Formula & Symmetry & Method & Volume [A^3/atom] \\
\hline
Ba2Ni5Si4 (barium nickel silicide) & C2/m, monoclinic & DFT (r2SCAN) & 18.2 \\